Computed values

LAK on r2SCAN geometries run on underdense amorphous InGaZnO4 of density 5.24 g/cm³, O atom (bonded to 1 In and 2 Zn; 2.98 Å from the defect) at interstitial H (charge -1; as H on metal; nearest metals Zn at 1.6 Å, Zn at 2.6 Å, Ga at 2.7 Å, Zn at 3.1 Å and In at 3.1 Å) (remark: such values missed their lab check; a learned potential made the glass; usually not the lowest form at this charge) finished: ¹⁷O NMR quadrupolar coupling parameter C_Q = 4.31 MHz